Si(100)(2×1) with 0.5 ML OH and 0.5 ML H paired on each dimer, with OH confined to one side of the row, C atom (in C6H19AlN3; bonded to 3 H and N; C-N 1.45 Å; one of 4 alike) of reacted Al(NMe2)3 (turned into C6H19AlN3 (with H from the slab, on O)), coverage 0.85 × 10¹⁴ cm⁻² | r2SCAN ΔSCF on r2SCAN+rVV10 geometries (remark: not checked against measurements; the surface is metastable, as it has a lower form; other products may be lower) | C 1s core-level shift vs. C bonded to 3 H and N in gaseous tris(dimethylamido)aluminum: -0.81 eV | initial-state part of the C 1s shift (relative to C bonded to 3 H and N in gaseous Al(NMe2)3): 0.31 eV | final-state (screening) part of the C 1s shift (relative to C bonded to 3 H and N in gaseous Al(NMe2)3): -1.12 eV
intact Si-O bond near the SiO2/Si interface on the (001) face, 0.7 Å into the amorphous SiO2 from interface 1, total charge 0, reaction: among the atoms of Si-O + HCl, a step that breaks Cl-H and forms Si-Cl and O-H | r2SCAN + transition-state theory with a kT/h prefactor (remark: one path at one site in one model; a more direct path may be much lower; not checked against measurements) | log10 of the ZPE-corrected forward rate constant in s⁻¹ at 125 °C: -9.0 | log10 of the ZPE-corrected forward rate constant in s⁻¹ at 400 °C: 0.2 | log10(k_rev/s⁻¹) with zero-point energy correction at 125 °C: 10.9 | log10(k_rev/s⁻¹) with zero-point energy correction at 400 °C: 12.0
ferroelectric Pca2_1 Hf0.5Zr0.5O2(001) film sandwiched between W(110) electrodes under short-circuit conditions, 8-cation-plane film, ordered cation arrangement, bcc W electrodes strained in-plane to match the film, sharp interfaces, single domain, P referenced to the cubic fluorite phase and pointing up, O interstitial between cation planes 1 and 2 counted from the bottom, 1 per 79 Å², charge-neutral supercell | PBEsol on r2SCAN+rVV10 geometries (remark: not checked against measurements) | defect formation energy of the additional O, from O2 at 0 K, without corrections: -0.95 eV
Rh(CH2CHCH2)(CO)2(a) → Rh(CH2CHCH2)(CO)(a) + CO(a) on oxygen-precovered rhodium (111) at 7.9 O nm⁻², lateral cell area: 1.01 nm² | optB88-vdW//rev-vdW-DF2 (remark: the same calculation in rev-vdW-DF2 missed its lab check on clean surfaces' barriers; the saddle has no imaginary mode on a rigid slab; the layer rearranges into a higher form than its reference, and a lower one may exist; the search may have missed a lower arrangement of the layer) | energy of the activated complex relative to the reactant in the gas phase: -1.55 eV | coverage-induced shift of the transition-state energy from its clean-surface value, both relative to the gas phase: 1.44 eV
the gas-phase dissociative ionization e⁻ + Mg(NH2)(NHtBu) → Mg(NHtBu)⁺ (rearranged) + NH2 + 2 e⁻ | r2SCAN-D4//ωB97X-D3(BJ) (remark: not checked against measurements) | 0 K thermochemical threshold energy: 10.01 eV
bixbyite Y2O3, (Zr_Y + Al_Y) complex, lowest formation energy configuration for each q | DFT-HSE06 (remark: not checked against measurements) | relaxation volume in charge state 0: -13.2 Å^3
CH3OH adsorbed on Ir(211) precovered with 1.6 (EtCp) per nm², 1.82 nm² cell | r2SCAN+rVV10//rev-vdW-DF2 (remark: the same calculation in rev-vdW-DF2 missed its lab check on clean surfaces; the clean surface's cell may differ in width) | weakening of adsorption relative to the clean surface (positive if weaker): 0.17 eV
amorphous indium gallium oxide with an atomic In:Ga ratio of 1:5, Ga atom (bonded to 5 O at 1.86 to 2.02 Å) (the highest in coupling of 3 such), melt-quench model no. 7, without defects | HSE06 on r2SCAN geometries (remark: such values missed their lab check; a learned potential made the glass) | ⁷¹Ga quadrupolar coupling constant C_Q: 13.7 MHz
*HCO → *CH + *O on the Si/Ti-terminated Ti5Si3(0001) facet | rev-vdW-DF2 (remark: not checked against measurements; the program warned about an electronic state; an adsorbed atom has sunk below the surface) | reaction energy for separately adsorbed reactants and products: -2.53 eV
cristobalite-like GeSe2 (space group I-42d), W_i | r2SCAN+rVV10 | QTAIM charge of the W atom with the defect in the -3 charge state: 1.13 e | QTAIM charge of the W atom with the defect in the -4 charge state: 1.06 e
amorphous gallium zinc oxide with an atomic Ga:Zn ratio of 1:1, O atom (of a hydroxyl; neighbours Ga at 1.85 Å (which has 4 O), Ga at 1.88 Å (4 O); H at 1.028 Å; 1.03 Å from the defect) at interstitial H (charge +1; as a hydroxyl; nearest metals Ga at 2.4 Å, Ga at 2.5 Å, Ga at 2.5 Å, Zn at 2.6 Å and Zn at 2.7 Å), broadening of 1 eV, energy axis shifted so the ZnO peak matches experiment | r2SCAN with a full core hole (remark: such values missed their lab check; a learned potential made the glass) | O K-edge absorption threshold (taken at a cross-section of 0.25 Mb): 534.23 eV | O K-edge XAS centroid (528–548 eV): 539.75 eV | 1st peak energy in O K-XANES (of 2 peaks): 535.7 eV | O K-edge absorption peak energy (2nd of 2 peaks): 540.0 eV
wurtzite-structure GaN with 33.3% of its cation sites occupied by Lu, (0001) film, biaxial strain ε = +3%, one Ga32Lu16N48 quasirandom cell, lowest-lying unconstrained +P to −P path found, 48 f.u. | r2SCAN+rVV10 (remark: not checked against measurements) | polarization switching barrier: 62.6 meV per formula unit
H interstitial (H_i) near the interface, m-ZrO2(001) on a-SiO2, 0.4 Å into a-SiO2 from interface 1, 1 O neighbours at q = +1, 2 Zr neighbours at q = -1, EF = E_VBM(m-ZrO2), vs. H2 molecules | DFT-HSE06 (remark: one site in one model; not checked against measurements) | formation energy of the +1 charge state: -3.76 eV
β-ZrF4 (-111) facet, ligand transfer F* + TiCl4 → Cl* + TiFCl3, which hands Cl to a top Zr atom (originally bonded to 6 F), A = 1.80 nm² per surface cell | rev-vdW-DF2//r2SCAN+rVV10 (remark: r2SCAN+rVV10 missed its lab check on barriers; a higher saddle may lie on the way) | Ea from the adsorbed state: 0.27 eV | ETS − E_separated reactants: -0.06 eV | reverse barrier from the adsorbed products: 0.23 eV | maximum energy climb along the path through desorption, from any state to a later one: 0.42 eV
h-BN, (O_N + B_N) complex, at the experimental lattice parameters, charge state -1 | DFT-r2SCAN (remark: such values missed their lab check, which had only other elements) | initial-state ΔEB(B 1s), defective minus perfect crystal, for a single atom 2.7 Å from the defect centre (highest signed value of 3 site types there): 0.78 eV
diamond-cubic Ge (space group Fd-3m), S_Ge, charge state +2, free-carrier scattering neglected, defect concentration 1 × 10²⁰ cm⁻³ | PBEsol (partly with r2SCAN force constants) + T-matrix and Boltzmann transport (remark: the same calculation in r2SCAN missed its lab check on dopants that give free carriers; from a small supercell, whose images affect the defect strongly; the host's gap nearly or wholly closes in this functional; the force constants are rough; sensitive to a small gap between the defect's levels) | suppression of the phonon thermal conductivity at 300 K: 20 % | thermal resistivity increment ΔW (300 K): 5.2 m K/kW
zinc-blende InP (space group F-43m), Al_i, in the most stable geometry along its diffusion pathway | DFT-PBEsol (remark: a rival form or path lies close; the same calculation in r2SCAN missed its lab check) | elastic dipole P at charge +1, Fermi level at the valence band maximum, with Pij = P δij (positive for expansion of the host): 9.5 eV
amorphous In-Ga-Zn oxide (In:Ga:Zn = 2:1:3), O atom (neighbours Zn at 1.96 Å (which has 4 O), Zn at 1.98 Å (4 O), In at 2.08 Å (5 O), In at 2.51 Å (6 O)), defect-free, quenched sample 2, 1 eV broadening, energy scale calibrated to ZnO's measured peak | LAK with a full core hole on r2SCAN geometries (remark: such values missed their lab check; a learned potential made the glass) | O K-edge absorption threshold (taken at a cross-section of 0.25 Mb): 531.42 eV | O K-edge XAS centroid (528–548 eV): 538.28 eV | 1st peak energy in O K-XANES (of 3 peaks): 533.3 eV | O K-edge absorption peak energy (2nd of 3 peaks): 538.5 eV | O K-edge XAS peak energy E_peak (3rd of 3): 546.5 eV
CoCl2(10-14) + 1 CoCl2 unit, added Co atom (originally bonded to 4 Cl) carrying 1 NH3, A = 1.49 nm² per surface cell | r2SCAN+rVV10 | QTAIM charge of the Co atom: 1.17 e | combined Bader charge of the ligands: 0.14 e | distance the Co atom is displaced outwards: 0.55 Å | smallest bond length linking the cobalt atom to the surface: 2.22 Å | number of bonds still linking the Co atom to the surface: 3
hydroxylated α-Al2O3(0001) (15.3 bridging OH/nm²), C atom (in C4H10AlO4; bonded to 3 H and C; one of 2 alike) of the adsorbed product of the step O-AlMe(OiPr)* + O3 → O-AlMe(OCMe2-OOOH)* (earlier: AlMe2(OiPr) monomer binds at O-H and loses Me as CH4), coverage 0.73 × 10¹⁴ cm⁻² | PBEsol ΔSCF on r2SCAN+rVV10 geometries (remark: its lab check passed, but had no case like this; the product may have lower forms) | C 1s core-level binding energy (CLBE, from the surface's pre-adsorption vacuum level, aligned to one measured peak): 289.05 eV
reaction Si(OH)3-OSn(OH)3 + H3PO4 (aqueous Si–O cleavage, Sn silicate cluster model), 3 additional explicit water molecules, 1 M etchant, associative pathway, not the lowest path found | LC-ωPBE-D3(BJ)/SMD//B3LYP-D4 (remark: this method missed its lab check; the metal has fewer neighbors than in many solids, so may react far more easily than its film; the metal may hold too few waters; forms with a further bridge, which can be much lower, were left out) | maximum Gibbs energy rise from the reactants or any minimum to a later transition state at 25 °C: 59.3 kJ mol⁻¹
clean rutile SnO2(110), ordered monolayer of the phosphonic acid C11H23O3P (R-PO(OH)2 → RPO3H* + H*, R = undec-10-enyl, H* on a surface anion), 1-molecule cell, 2.33 molecules/nm² | rev-vdW-DF2 (remark: this kind of calculation missed its lab check; sensitive to the slab's thickness; such tilts were far too large; protons moved, so the layer isn't quite the equation's product) | chain tilt angle from the surface normal: 65 degrees
bond cleavage in Si2H6* giving SiH3SiH2* + H* on Si-terminated C54-TiSi2(111) after preadsorption of 5.9 I atoms nm⁻², lateral cell area: 1.36 nm² | harmonic transition-state theory on optB88-vdW//rev-vdW-DF2 (remark: the same calculation in rev-vdW-DF2 missed its lab check on clean surfaces' barriers; the layer has a lower arrangement that the search missed; the surface itself rearranges; the layer rearranges into a higher form than its reference, and a lower one may exist; any barrier to entering the layer is left out) | log10 of the reactive sticking probability at 300 °C, assuming no blocking by the layer: -5.7
La on Si's site near the interface of amorphous La2O3 on amorphous SiO2, 0.6 Å into the amorphous SiO2 from interface 1, at a site bonded to 4 O | DFT-r2SCAN (remark: one site in one model; shallow levels aren't counted) | stable charge q between the valence and conduction band edges of a-La2O3: -1 e